{"formula": "α-cristobalite SiO2(101) with 4.9 F per nm²", "case": "etch step (*O)3SiF + H(g) → (*O)2SiF• + *OH (H• breaking the Si-O back bond, from the O side), 1.63 nm² cell", "xc": "HSE06-D3(BJ)//r2SCAN+rVV10 with a CCSD(T) cluster correction", "remark": "this method missed its lab check on barriers; a lower path may exist; semilocal DFT tends to lower or remove radicals' barriers", "activation energy Ea with respect to the adsorbed reactant state [eV]": 2.01, "barrier height relative to the separated reactants [eV]": 1.99, "reverse activation energy [eV]": 0.71, "effective activation energy Ea,eff (greatest rise from any state to any later state) [eV]": 2.01}